Computed values

We ran transition-state theory on ωB97M-V//r2SCAN+rVV10 on pentakis(dimethylamido)tantalum adsorbed on methylated a-SiO2 representing SiOCH, with surface densities of 2.8 nm⁻² for Si-CH3 and 1.4 nm⁻² for OH (supercell area 1.45 nm², p_gas = 10 Pa) (remark: not checked against measurements; one patch of a glass that a learned potential made; the slab may have a lower form) and found that its log10 θ_mol,eq (fractional, non-reactive) at 250 °C is -7.1.
We ran transition-state theory on HSE06-D3(BJ)//r2SCAN+rVV10 on methoxo(methyl)bis(methylcyclopentadienyl)hafnium adsorbed on a full inhibitor layer of bis(dimethylamino)dimethylsilane (bound by SiMe2(NMe2)2 + H* → SiC4H12N* + C2H7N; 1.7 per nm²), less one molecule per cell, on amorphous HfO2 with 6.7 OH per 100 Å² of surface (supercell area 1.19 nm², p_gas = 10 Pa) (remark: not checked against measurements; one patch of a glass that a learned potential made; with estimated vibrations) and found that its log10 θ_mol,eq (fractional, non-reactive) at 250 °C is -0.2.
When bis(cyclopentadienyl)ruthenium adsorbed on a full inhibitor layer of butanethiol (bound by BuSH → C4H9S* + ½ H2; 5.7 per nm²), less one molecule per cell, on bare Ru(0001) (1.57 nm² cell, gas at 10 Pa) is calculated with transition-state theory on optB88-vdW//r2SCAN+rVV10 (remark: not checked against measurements; with estimated vibrations), the log10 θ_mol,eq (fractional, non-reactive) at 250 °C is -6.7.
When (2,4-dimethylpentadienyl)(ethylcyclopentadienyl)ruthenium adsorbed on amorphous TiO2 with 4.1 OH per 100 Å² of surface (supercell area 1.46 nm², p_gas = 10 Pa) is calculated with transition-state theory on HSE06-D3(BJ)//r2SCAN+rVV10 (remark: not checked against measurements; one patch of a glass that a learned potential made), the log10 θ_mol,eq (fractional, non-reactive) at 250 °C is 0.0.